- PdPtIn3Ga (Cmme), 1 + 1 superlattice: r2SCAN average volume per atom 21 Å³ per atom
- tetragonal zirconium tantalum antimonide (Zr2TaSb) (P4/mmm): PBEsol average volume per atom 20 Å³ per atom
- tetragonal rubidium silver gold carbide (Rb2AgAuC4) (P-4m2), superlattice period 2 + 2: HSE06 average volume per atom 28 Å³ per atom
- monoclinic Ga2In2P2AsSb (C2), superlattice period 1 + 1: rSCAN average volume per atom 26 Å³ per atom
- rhombohedral TiSeHBr (R3m): r2SCAN+D3(BJ) average volume per atom 17 Å³ per atom
- hexagonal Nb-Mo-Ru compound NbMo2Ru3 (P-6m2): MACE-MPA-0 (machine-learned potential) average volume per atom 15 Å³ per atom
- Hf4Co2NiPt (Pm), 1 + 1 superlattice: MACE-MPA-0 (machine-learned potential) average volume per atom 17 Å³ per atom
- orthorhombic RuNb5SiGe (Pmm2), superlattice period 1 + 1: PBEsol average volume per atom 16 Å³ per atom